First-principles data

[r2SCAN] Mg₂Sc₂Au₃Zn [P4̄m2, tetragonal], Ag_Mg, site fraction 1/8: density of states within about 0.4 eV of the Fermi level = 0.475 states/eV per atom
[HSEsol] Y₂ScGa₉ [P4/mmm, tetragonal], Lu_Y, site fraction 1/4: density of states within about 0.4 eV of the Fermi level = 0.314 states/eV per atom
[r2SCAN] HfZr₂Cu [P4/mmm, tetragonal], Zr_Cu⁰, 32 atoms per supercell: density of states within about 0.4 eV of the Fermi level = 1.002 states/eV per atom
[WC] Ga4N3As [Pm], neutral N vacancy (site 4 of 6), 32-atom cell: density of states within about 0.4 eV of the Fermi level = 0.116 states/eV per atom
[PBEsol] α-Sr₂VO₄ [I4/mmm, tetragonal], Ni_V, site fraction 1/5: density of states within about 0.4 eV of the Fermi level = 0.257 states/eV per atom, spin polarisation near the Fermi level = 55.54 %, net spin moment of the cell = 3.992 μB, largest spin moment on one atom = 1.523 μB
[PBEsol] RuSn₂ [I4/mcm, tetragonal], W_Sn, doped with 25% tungsten: density of states within about 0.4 eV of the Fermi level = 0.603 states/eV per atom
[AM05] Zr₅Pb₃As [P6₃/mcm, hexagonal], Sb_As, site fraction 1/4: density of states within about 0.4 eV of the Fermi level = 0.530 states/eV per atom
[TM] Fe₃Al [Fm3̄m, cubic]: density of states within about 0.4 eV of the Fermi level = 0.954 states/eV per atom, spin polarisation near the Fermi level = -33.14 %, largest spin moment on one atom = 2.320 μB; vs experiment: ordered moment = 1.46 μB (for Fe, Fe II site, average)
[LDA] Nb₄GaS₈ [F4̄3m, cubic]: density of states within about 0.4 eV of the Fermi level = 0.496 states/eV per atom
[PBEsol] Ca₄MgAg₃ [P4/mmm, tetragonal], Li_Ag (site 2 of 3), site fraction 1/12: density of states within about 0.4 eV of the Fermi level = 0.737 states/eV per atom
[PBEsol] Zr₈In₂C₃N₃ [P3̄m1, trigonal], Pb_Zr (next to 6 C), site fraction 1/24: density of states within about 0.4 eV of the Fermi level = 0.311 states/eV per atom
[HSE03] HfVS2Se2, Sb substituting for Se (next to 2 Hf and 1 V) in a sheet, 1 in 12 (remark: doubtful: the cell isn't fully relaxed): density of states within about 0.4 eV of the Fermi level = 0.033 states/eV per atom, spin polarisation near the Fermi level = 80.90 %, net spin moment of the cell = 9 μB, largest spin moment on one atom = 1.825 μB